Compound & Symmetry & Case & Functional & Remark & Result \\
\hline
cubic Zn2PdTi & No. 225 & - & GGA-PBE & - & D(E) averaged from about 0.2 eV below to about 0.2 eV above E_F 0.532 states/eV per atom; mean carrier speed at the Fermi energy 3.093 10⁵ m/s \\
cubic NiIrDy2 & No. 225 & ε_[001] = +1%, uniaxial & r²SCAN & doubtful: the cells may be in different spin or electronic states, so their differences needn't come from the stated change & D(E) averaged from about 0.2 eV below to about 0.2 eV above E_F 2.501 states/eV per atom; mean carrier speed at the Fermi energy 1.224 10⁵ m/s; spin polarization near E_F -82.11 % \\
cubic WCoPb2S6 & No. 225 & under an applied pressure of 8 GPa & AM05 & doubtful & D(E) averaged from about 0.2 eV below to about 0.2 eV above E_F 0.561 states/eV per atom; spin polarization near E_F 19.65 % \\
VPtTe4 & P2/m & +1.2% biaxial strain in the (001) plane & GGA-PBEsol & - & D(E) averaged from about 0.2 eV below to about 0.2 eV above E_F 0.633 states/eV per atom; spin polarization near E_F 49.77 %; largest atomic spin magnetic moment 1.590 Bohr magnetons; strain energy E_s 1.378 meV atom⁻¹; direction-averaged in-plane stress σ_ip (positive for tension) 0.597 GPa \\